According to r2SCAN+rVV10, the etch step (*O)Si(CH3)3 + HF(g) → *OH + SiF(CH3)3(g) (HF breaking the last Si-O back bond) on OH-terminated SiO2(101) (α-cristobalite, single silanols, 4.9 OH nm⁻²) (1.63 nm² cell) has a calculated initial thin-slab band gap including surface states of 5.93 eV, a calculated transition-state bandgap of the thin slab with surface states of 5.33 eV and a calculated HOMO–LUMO gap of the thin slab after the step (including surface states, any gaseous product removed) of 6.71 eV.
According to HSE06-D3(BJ)//r2SCAN+rVV10, the etch step (*Si)3Si(CH3) + H2O(g) → (*Si)2Si(CH3)(OH) + *SiH (H2O breaking the Si-Si back bond) on Si(111), with one CH3 on each top Si atom (1.15 nm² cell) (remark: its k-points omit Γ, so the gap may be too wide) has a calculated initial thin-slab band gap including surface states of 1.81 eV, a position of the slab's highest filled level prior to reaction, with the vacuum level set to zero of -4.37 eV, a slab LUMO energy vs. vacuum before the reaction step of -2.56 eV, a calculated transition-state bandgap of the thin slab with surface states of 1.68 eV and a calculated thin-slab band gap including surface states with the products adsorbed of 1.80 eV.